LiNiMnO4 (P-1)
functional: r2SCAN+U
formation energy: -1.65 eV/atom

SrRuO4 (I41/a)
functional: DFT (PBE)
formation energy: -1.64 eV/atom

Mn2TiRuO6 (P-1)
functional: r2SCAN+U
formation energy: -2.18 eV/atom

WMoO3 (R3c)
functional: r2SCAN+U
formation energy: -1.74 eV/atom